With LC-ωPBE, we obtain for Fr4Mg2Se3S in Cm, #8 (remark: doubtful: it includes the strain energy of another functional's geometry) an excess enthalpy over a mechanical mixture of Ibam Fr2MgS2 and Ibam Fr2MgSe2 of 1.342 meV atom⁻¹.